| formula | system | method | mean Zn–F anchoring bond length, pre-kick [Å] | Zn–O bond length to the surface before the recoil [Å] | F–Zn bond length to the surface before the recoil [Å] | r(Zn–F) within the group, before the kick [Å] | sum of Bader charges over the group's atoms prior to recoil [e] | initial Bader charge of the Zn recoil atom [e] |
|---|---|---|---|---|---|---|---|---|
| rearranged form of fluorinated wurtzite ZnO(10-10), with F | recoil ejection of ZnF from the surface, kick along the outward normal to the group ZnF as a whole with ligands that it shared with its neighbours, which has 3 Zn-F, 1 Zn-O and 1 F-Zn bonds to the surface and whose Zn lies 1.34 Å below the highest atom, 1.34 nm² cell at 0 K | DFT (r2SCAN) | 2.07 | 1.98 | 1.92 | 1.92 | 0.71 | 1.44 |